[r2SCAN+D3(BJ)] C3H5AuFAs [P2_1/m, #11]: formation energy = 0.01 eV per atom